At the HSE06 (partly with r2SCAN force constants) + T-matrix and Boltzmann transport level, Al_Zr in monoclinic ZrO₂ (charge -1, no free-carrier scattering, 1e20 defects/cm³) (remark: the same calculation in r2SCAN missed its lab check on dopants that give free carriers; the defect's scattering is probably a little low; the host's anharmonic force constants fit less well than usual) shows a mean phonon scattering rate at 3 THz due solely to defect-induced IFC changes of 120 ns⁻¹. According to r2SCAN meta-GGA, Mg/Mo co-substituted wurtzite AlN with cation-site fractions of 6.25% Mg and 2.08% Mo (stress-free, one quasi-random Al44Mg3MoN48 cell, uniform polarization reversal through the layered hexagonal structure) (remark: the same calculation in r2SCAN+rVV10 missed its lab check; real films switch at far lower fields) has an intrinsic coercive field from the maximum slope of the switching path, forward of 25.9 MV/cm and an intrinsic coercive field from max. dE/dP along the path, backward switching of 27.3 MV/cm. At the harmonic transition-state theory on RPBE//rev-vdW-DF2 level, Cl-precovered Ru(0001) (6.9 × 10¹⁴ Cl cm⁻²): H₂* → 2 H* (1.02 nm² cell) shows a 200 °C forward rate constant, log10(k/s⁻¹) of 5.9, a 300 °C forward rate constant, log10(k/s⁻¹) of 6.6, a 400 °C forward rate constant, log10(k/s⁻¹) of 7.0 and a log10 of the backward rate constant in site⁻¹ s⁻¹ at 300 °C and unit coverages of 8.5. At the r2SCAN meta-GGA level, a vacant Si site near the interface of SiO₂ on 4H-SiC(11̄00) (3.7 Å into the 4H-SiC from interface 1, at a site bonded to 4 C) (remark: one site in one model; one charge is only metastable; the same calculation in HSE06 missed its lab check) shows a thermodynamic charge-state transition energy (-3/-4) measured from the valence band top of 4H-SiC of 2.94 eV.